Relaxed structures from a DFT study of Ge on As's site at the perfect screw dislocation in GaAs (F-43m)

They can include metastable forms and reference structures, such as a clean host or a free molecule. Learned potentials proposed many of the starting structures, and made any amorphous part.

The defect in the dipole's cell (As287Ga288Ge, charge -1), relaxed in r2SCAN:
576
Lattice="21.2493 -19.6576 2.0034 20.655 19.6576 -2.0062 0 0 16.0337" pbc="T T T"
Ga 30.106 10.231 -0.973
As 27.774 9.466 -0.755
Ga 13.838 6.89 -0.676
As 13.843 9.343 -0.745
As 25.464 6.182 -0.563
Ga 16.155 10.179 -0.596
Ga 23.124 10.262 -0.567
As 16.153 12.635 -0.559
Ga 25.431 13.558 -0.592
As 18.51 6.125 -0.504
Ga 20.82 6.966 -0.487
As 20.81 9.422 -0.528
As 23.114 12.719 -0.506
Ga 18.462 13.477 -0.471
Ga 18.54 3.672 -0.36
As 18.44 15.93 -0.324
Ga 20.739 16.786 -0.294
Ga 40.732 0.408 0.027
As 20.663 19.233 -0.029
Ga 5.789 0.486 0.113
Ga 29.992 0.559 0.298
As 25.702 -3.651 0.386
Ga 14.127 -2.958 0.381
As 5.687 2.924 0.385
Ga 35.979 3.61 0.43
Ga 28.011 -2.805 0.47
As 33.67 2.734 0.603
Ga 8.002 3.698 0.621
As 11.856 -3.885 0.692
As 8.008 6.163 0.733
As 30.402 -6.947 0.839
Ga 11.815 -6.301 0.772
Ga 31.287 6.955 0.905
As 10.336 9.401 0.984
As 31.29 9.413 0.982
As 9.461 -6.97 1.119
Ga 10.327 6.94 1.063
Ga 32.707 -6.146 1.2
As 28.939 6.255 1.217
Ga 12.664 10.174 1.21
As 32.695 -3.661 1.294
As 12.727 2.784 1.331
Ga 28.948 3.833 1.294
Ga 26.615 10.279 1.292
As 15.017 6.092 1.375
Ga 24.301 6.999 1.449
As 17.324 9.38 1.426
As 24.295 9.455 1.421
As 26.617 12.74 1.364
Ga 14.979 13.451 1.43
Ga 7.042 -2.767 1.528
Ga 15.03 3.634 1.521
As 21.99 6.157 1.525
Ga 17.331 6.924 1.476
Ga 19.636 10.219 1.476
As 19.625 12.674 1.527
Ga 21.935 13.516 1.524
As 4.741 -3.64 1.586
Ga 35.028 -2.924 1.584
As 26.66 2.908 1.578
As 10.713 -0.569 1.659
As 19.71 2.852 1.681
Ga 22.012 3.701 1.666
As 21.9 15.968 1.682
As 34.888 -0.48 1.905
Ga 12.947 0.368 1.917
Ga 26.603 0.439 1.895
As 17.503 -0.452 2.023
As 24.337 -0.396 1.981
Ga 2.287 0.435 2.009
Ga 19.796 0.404 1.969
Ga 37.216 0.379 2.006
As 6.958 -0.333 2.096
As 20.01 -16.804 2.291
Ga 22.316 -15.95 2.317
As 22.194 -3.696 2.286
Ga 17.574 -2.905 2.273
Ga 24.492 -2.839 2.322
As 22.282 -13.51 2.438
Ga 19.954 -9.468 2.447
Ga 22.224 -6.156 2.433
As 15.272 -3.755 2.403
As 37.17 2.818 2.386
Ga 4.534 3.733 2.409
Ga 17.63 -12.736 2.481
Ga 24.584 -12.653 2.52
As 24.604 -10.196 2.539
As 19.914 -6.996 2.452
Ga 15.288 -6.212 2.536
As 15.311 -13.584 2.591
As 17.618 -10.279 2.555
As 26.911 -6.907 2.605
As 29.267 -3.627 2.611
Ga 10.615 -2.916 2.611
Ga 26.905 -9.367 2.688
As 9.176 3.013 2.722
Ga 32.474 3.637 2.742
Ga 12.968 -9.48 2.757
As 12.973 -7.029 2.773
Ga 29.236 -6.099 2.785
As 32.475 6.102 2.836
Ga 30.025 0.605 2.905
Ga 30.111 10.247 3.038
Ga 9.077 0.607 3.067
As 11.523 6.109 3.136
As 33.918 -7.031 3.199
Ga 8.291 -6.101 3.187
Ga 11.524 3.641 3.23
As 30.125 3.009 3.252
Ga 13.84 6.919 3.336
Ga 27.78 7.01 3.276
As 13.832 9.381 3.268
As 27.782 9.466 3.27
As 8.316 -3.631 3.361
Ga 31.561 -2.912 3.361
As 25.465 6.189 3.448
Ga 16.151 10.192 3.412
Ga 23.12 10.254 3.441
As 16.144 12.648 3.449
Ga 25.428 13.547 3.409
As 18.503 6.114 3.504
Ga 20.815 6.958 3.519
As 20.807 9.414 3.478
As 23.113 12.709 3.5
Ga 18.455 13.487 3.539
As 36.22 -3.752 3.569
As 16.217 2.812 3.585
Ga 18.528 3.658 3.649
Ga 25.486 3.734 3.565
Ga 38.521 -2.902 3.697
Ga 3.546 -2.835 3.651
As 23.183 2.89 3.688
As 18.426 15.941 3.688
Ga 20.727 16.794 3.719
As 38.456 -0.451 3.947
As 27.907 -0.335 3.875
As 3.389 -0.399 3.994
As 20.958 -0.422 3.997
Ga 16.265 0.372 3.966
Ga 23.235 0.44 3.967
Ga 40.749 0.407 4.002
As 20.637 19.242 3.995
As 13.937 -0.484 4.068
Ga 5.655 0.44 4.078
Ga 33.897 0.371 4.057
As 23.485 -16.78 4.292
Ga 18.829 -15.991 4.325
As 18.734 -3.72 4.296
Ga 21.036 -2.874 4.26
As 31.663 -0.567 4.315
Ga 21.123 -12.689 4.448
Ga 18.765 -6.176 4.436
As 25.687 -3.643 4.389
Ga 14.082 -2.93 4.388
Ga 27.987 -2.772 4.444
As 5.712 2.906 4.396
As 18.805 -13.537 4.468
As 25.761 -13.473 4.527
As 21.094 -10.233 4.498
Ga 23.414 -9.413 4.524
As 16.455 -7.024 4.53
As 23.406 -6.949 4.469
Ga 35.986 3.637 4.455
Ga 14.146 -12.763 4.639
Ga 16.451 -9.483 4.56
Ga 25.718 -6.106 4.561
As 33.68 2.786 4.643
Ga 28.073 -12.655 4.701
As 14.137 -10.311 4.717
As 28.085 -10.203 4.711
As 11.747 -3.665 4.678
Ga 7.999 3.832 4.682
Ga 11.763 -6.151 4.772
As 7.989 6.253 4.759
Ga 30.405 -9.425 4.94
As 30.411 -6.969 4.853
Ga 31.281 6.938 4.906
As 10.343 9.412 4.997
As 31.283 9.399 4.986
As 9.452 -6.947 5.136
Ga 10.334 6.954 5.071
Ga 32.761 -6.297 5.2
As 28.96 6.161 5.238
As 32.804 -3.882 5.28
Ga 12.666 10.184 5.255
Ga 26.602 10.289 5.298
As 12.722 2.734 5.369
Ga 28.954 3.695 5.353
As 15.012 6.075 5.379
As 17.324 9.377 5.429
As 24.29 9.45 5.431
As 26.6 12.74 5.376
Ga 7.063 -2.811 5.501
Ga 15.028 3.611 5.536
As 21.984 6.158 5.533
Ga 17.327 6.918 5.483
Ga 24.295 6.993 5.459
Ga 19.637 10.218 5.482
As 19.63 12.675 5.53
Ga 14.98 13.448 5.453
Ga 21.942 13.521 5.528
As 4.749 -3.659 5.585
Ga 35.073 -2.954 5.591
As 26.638 2.923 5.587
Ga 9.043 0.554 5.673
As 19.708 2.852 5.686
Ga 22.011 3.704 5.669
As 21.912 15.976 5.682
As 35.139 -0.504 5.934
Ga 19.778 0.401 5.946
Ga 26.739 0.482 5.859
As 17.496 -0.456 5.972
As 6.835 -0.391 6.026
As 24.435 -0.381 5.985
Ga 37.381 0.381 6.019
Ga 12.853 0.328 6.132
Ga 2.279 0.44 6.051
As 20.009 -16.805 6.294
Ga 22.313 -15.957 6.31
As 22.207 -3.685 6.302
Ga 17.561 -2.905 6.27
Ga 24.509 -2.827 6.339
As 22.287 -13.504 6.448
As 15.262 -3.762 6.384
As 37.197 2.814 6.388
Ga 4.532 3.73 6.39
Ga 17.637 -12.731 6.498
Ga 24.598 -12.663 6.526
Ga 19.946 -9.444 6.501
As 19.926 -6.984 6.454
Ga 15.28 -6.218 6.532
Ga 22.239 -6.145 6.452
As 15.319 -13.565 6.61
As 17.624 -10.275 6.555
As 24.588 -10.209 6.552
As 26.897 -6.932 6.606
As 29.221 -3.655 6.588
Ga 12.957 -9.485 6.734
Ga 26.905 -9.391 6.681
As 12.96 -7.029 6.721
As 9.173 2.867 6.655
Ga 29.215 -6.114 6.781
Ga 10.612 -3.018 6.825
Ga 32.434 3.644 6.784
As 31.648 -0.592 6.908
As 32.46 6.107 6.85
Ga 30.102 10.232 7.044
As 10.699 -0.592 7.082
As 11.51 6.101 7.14
Ga 8.269 -6.108 7.209
Ga 31.558 -3.018 7.164
Ga 11.481 3.638 7.206
As 33.913 -7.021 7.27
As 30.123 2.871 7.336
Ga 13.84 6.89 7.341
Ga 27.77 7.018 7.25
As 13.847 9.343 7.272
As 27.771 9.465 7.262
As 8.273 -3.652 7.402
Ga 16.158 10.18 7.421
Ga 23.123 10.263 7.45
Ga 25.431 13.559 7.425
As 18.51 6.126 7.513
As 25.463 6.181 7.454
Ga 20.82 6.967 7.53
As 20.81 9.422 7.488
As 16.154 12.635 7.457
As 23.114 12.719 7.511
Ga 18.463 13.478 7.545
As 36.215 -3.757 7.607
Ga 3.563 -2.826 7.649
As 16.24 2.821 7.601
Ga 25.479 3.726 7.601
Ga 38.513 -2.904 7.722
As 23.173 2.888 7.694
Ga 18.54 3.673 7.656
As 18.44 15.931 7.693
Ga 20.739 16.787 7.722
Ga 33.803 0.33 7.858
Ga 23.226 0.436 7.94
As 38.451 -0.458 8.02
As 3.489 -0.385 8.003
As 20.931 -0.42 7.99
As 27.783 -0.39 7.962
Ga 16.427 0.385 7.971
Ga 40.733 0.407 8.044
As 20.663 19.234 7.987
As 14.187 -0.504 8.057
Ga 5.791 0.483 8.129
As 23.475 -16.768 8.301
Ga 18.842 -15.984 8.338
As 18.72 -3.72 8.298
Ga 21.023 -2.872 8.266
Ga 29.991 0.556 8.315
Ga 18.756 -6.179 8.447
As 25.696 -3.659 8.403
Ga 14.124 -2.956 8.398
As 5.69 2.922 8.402
Ga 35.983 3.612 8.449
As 18.811 -13.534 8.48
As 25.765 -13.473 8.54
Ga 21.125 -12.696 8.463
As 21.109 -10.242 8.506
Ga 23.422 -9.408 8.544
As 16.441 -7.016 8.538
As 23.408 -6.951 8.485
Ga 28.009 -2.812 8.487
Ga 16.451 -9.476 8.573
Ga 25.722 -6.116 8.572
As 33.673 2.735 8.619
Ga 8.005 3.696 8.637
Ga 14.134 -12.747 8.653
Ga 28.071 -12.633 8.744
As 14.124 -10.284 8.721
As 28.077 -10.183 8.732
As 11.854 -3.884 8.71
Ga 11.812 -6.299 8.789
As 8.011 6.161 8.751
Ga 30.408 -9.413 8.948
As 30.402 -6.948 8.856
Ga 31.286 6.955 8.922
As 10.34 9.4 8.999
As 31.286 9.412 8.997
As 9.459 -6.97 9.136
Ga 10.329 6.939 9.08
Ga 32.709 -6.147 9.217
As 28.939 6.254 9.233
Ga 12.668 10.174 9.227
As 32.696 -3.662 9.312
As 12.727 2.784 9.348
Ga 28.948 3.832 9.31
Ga 26.614 10.28 9.31
As 15.017 6.093 9.393
As 17.325 9.38 9.444
As 24.294 9.455 9.438
As 26.616 12.741 9.381
Ga 14.98 13.451 9.447
Ga 7.042 -2.767 9.545
Ga 15.03 3.635 9.539
As 21.989 6.157 9.542
Ga 17.331 6.924 9.493
Ga 24.301 6.999 9.466
Ga 19.637 10.22 9.494
As 19.625 12.674 9.544
Ga 21.935 13.517 9.541
As 4.74 -3.64 9.603
Ga 35.029 -2.924 9.602
As 26.66 2.906 9.594
As 10.712 -0.568 9.675
As 19.71 2.852 9.697
Ga 22.012 3.701 9.682
As 21.899 15.969 9.699
As 34.889 -0.48 9.922
Ga 12.946 0.368 9.935
Ga 26.603 0.437 9.912
As 17.502 -0.448 10.038
As 24.337 -0.398 9.998
Ga 2.287 0.438 10.019
Ga 19.796 0.404 9.986
Ga 37.216 0.38 10.024
As 6.958 -0.333 10.114
As 20.009 -16.803 10.311
Ga 22.314 -15.949 10.326
As 22.193 -3.695 10.304
Ga 17.571 -2.9 10.29
Ga 24.493 -2.841 10.342
As 15.271 -3.753 10.419
As 37.171 2.818 10.405
Ga 4.534 3.734 10.423
As 22.284 -13.498 10.465
Ga 17.632 -12.741 10.513
Ga 24.596 -12.662 10.536
Ga 19.941 -9.451 10.51
As 19.919 -6.99 10.459
Ga 22.231 -6.152 10.467
As 15.311 -13.582 10.608
As 17.62 -10.283 10.561
As 24.592 -10.204 10.567
As 26.908 -6.907 10.624
Ga 15.284 -6.209 10.557
As 29.265 -3.629 10.628
Ga 10.614 -2.914 10.629
Ga 26.904 -9.365 10.698
As 9.176 3.013 10.741
Ga 12.962 -9.479 10.774
As 12.969 -7.028 10.789
Ga 29.237 -6.1 10.802
Ga 32.474 3.637 10.759
Ga 30.024 0.605 10.922
As 32.475 6.102 10.852
Ga 9.076 0.607 11.085
Ga 30.111 10.247 11.056
As 33.919 -7.032 11.216
Ga 8.29 -6.101 11.205
Ga 11.524 3.641 11.247
As 11.523 6.109 11.154
As 30.125 3.009 11.268
Ga 27.779 7.01 11.293
As 13.832 9.381 11.285
As 27.781 9.466 11.287
As 8.316 -3.63 11.379
Ga 31.56 -2.914 11.377
Ga 13.84 6.919 11.354
Ga 16.152 10.192 11.429
Ga 25.427 13.549 11.426
As 18.503 6.114 11.521
As 25.465 6.189 11.464
Ga 20.815 6.958 11.536
As 20.807 9.414 11.495
Ga 23.12 10.254 11.459
As 16.144 12.648 11.466
As 23.113 12.71 11.517
As 36.22 -3.753 11.586
As 16.217 2.812 11.602
Ga 25.486 3.734 11.581
Ga 18.455 13.487 11.556
Ga 38.521 -2.903 11.714
Ga 3.545 -2.831 11.667
As 23.183 2.89 11.705
Ga 18.528 3.658 11.666
As 18.425 15.941 11.705
Ga 20.727 16.795 11.737
As 27.906 -0.335 11.893
As 38.455 -0.453 11.964
As 3.387 -0.394 12.009
As 20.959 -0.423 12.014
Ga 16.265 0.372 11.984
Ga 23.235 0.44 11.984
Ga 40.748 0.409 12.019
As 20.636 19.242 12.012
As 13.937 -0.484 12.085
Ga 5.653 0.442 12.095
Ga 33.896 0.37 12.074
As 23.484 -16.778 12.302
Ga 18.83 -15.99 12.349
As 18.734 -3.72 12.305
Ga 21.037 -2.874 12.282
As 31.663 -0.568 12.33
As 25.687 -3.642 12.408
Ga 14.082 -2.929 12.406
As 5.708 2.909 12.413
As 18.805 -13.536 12.496
As 25.761 -13.473 12.548
Ga 21.123 -12.688 12.485
As 21.094 -10.233 12.514
As 16.455 -7.024 12.543
As 23.406 -6.948 12.497
Ga 18.765 -6.174 12.461
Ga 27.988 -2.772 12.463
Ga 35.984 3.637 12.475
Ga 16.453 -9.482 12.585
Ga 23.414 -9.411 12.562
Ga 25.719 -6.105 12.584
Ga 14.146 -12.763 12.66
Ga 28.072 -12.654 12.715
As 14.138 -10.311 12.725
As 28.084 -10.202 12.72
As 11.746 -3.664 12.695
As 33.679 2.785 12.66
Ga 7.995 3.834 12.698
Ga 11.763 -6.15 12.79
As 7.986 6.256 12.775
As 30.411 -6.969 12.87
Ga 31.282 6.938 12.922
Ga 30.404 -9.425 12.95
As 10.339 9.413 13.011
As 31.286 9.399 13.001
Ga 10.33 6.955 13.087
As 9.452 -6.946 13.153
Ga 32.76 -6.299 13.216
As 32.803 -3.884 13.296
As 28.96 6.162 13.254
Ga 12.664 10.184 13.27
Ga 26.603 10.289 13.315
As 12.721 2.735 13.386
Ga 28.955 3.696 13.369
As 15.012 6.075 13.396
As 17.323 9.377 13.447
As 24.291 9.45 13.447
As 26.6 12.741 13.393
Ga 7.062 -2.81 13.519
As 21.984 6.158 13.55
Ga 17.327 6.917 13.5
Ga 24.295 6.994 13.476
Ga 19.637 10.218 13.499
As 19.629 12.675 13.547
Ga 14.979 13.447 13.47
Ga 21.942 13.521 13.545
As 4.747 -3.656 13.602
Ga 35.071 -2.957 13.608
As 26.639 2.925 13.603
Ga 15.028 3.61 13.554
Ga 9.041 0.556 13.692
As 19.709 2.852 13.702
Ga 22.011 3.704 13.686
As 21.912 15.976 13.699
Ga 26.739 0.485 13.875
As 17.497 -0.46 13.988
As 35.136 -0.509 13.95
As 6.833 -0.389 14.044
As 24.436 -0.379 14.002
Ga 19.779 0.401 13.963
Ga 37.377 0.375 14.035
Ga 12.853 0.328 14.149
Ga 2.277 0.444 14.069
As 20.009 -16.807 14.315
Ga 22.315 -15.956 14.321
As 22.209 -3.685 14.32
Ga 17.564 -2.91 14.287
As 15.264 -3.764 14.4
Ga 24.509 -2.824 14.359
As 37.19 2.805 14.406
Ga 4.526 3.737 14.407
As 22.282 -13.517 14.475
Ga 17.637 -12.723 14.532
Ga 24.585 -12.654 14.542
As 19.921 -6.985 14.46
Ga 22.233 -6.146 14.485
As 15.319 -13.565 14.629
As 17.627 -10.268 14.563
As 24.597 -10.201 14.58
Ga 19.967 -9.452 14.565
As 26.899 -6.93 14.626
Ga 15.285 -6.221 14.552
As 29.221 -3.653 14.605
Ga 12.962 -9.486 14.75
Ga 26.904 -9.391 14.692
As 12.962 -7.03 14.736
As 9.17 2.869 14.672
Ga 29.214 -6.112 14.797
Ga 10.613 -3.017 14.842
Ga 32.433 3.645 14.801
As 31.646 -0.591 14.923
As 32.46 6.108 14.867
As 10.698 -0.592 15.099
Ga 8.27 -6.108 15.226
Ga 31.558 -3.017 15.18
Ga 11.479 3.64 15.222
As 11.507 6.102 15.156
As 33.912 -7.021 15.287
Ga 27.772 7.019 15.267
As 8.273 -3.651 15.419
As 30.123 2.873 15.353
As 36.214 -3.758 15.623
As 16.241 2.818 15.618
Ga 25.48 3.727 15.618
Ga 38.513 -2.905 15.739
Ga 3.562 -2.824 15.668
As 23.174 2.889 15.71
Ga 33.801 0.329 15.874
As 38.45 -0.46 16.037
As 3.487 -0.383 16.022
As 20.932 -0.419 16.006
As 27.784 -0.384 15.978
Ga 16.429 0.381 15.987
Ga 23.226 0.437 15.957
As 14.188 -0.505 16.073
As 23.472 -16.768 16.318
As 18.722 -3.724 16.315
Ga 21.023 -2.871 16.283
Ga 18.83 -15.984 16.355
As 18.818 -13.547 16.498
Ga 21.12 -12.644 16.48
Ge 21.11 -10.243 16.524
As 23.424 -6.953 16.5
Ga 18.766 -6.185 16.465
As 25.758 -13.468 16.557
Ga 16.459 -9.483 16.59
Ga 23.371 -9.421 16.563
As 16.447 -7.02 16.554
Ga 25.719 -6.106 16.589
Ga 14.134 -12.747 16.671
As 14.127 -10.284 16.737
As 28.076 -10.18 16.749
Ga 28.063 -12.63 16.76
Ga 30.405 -9.413 16.964
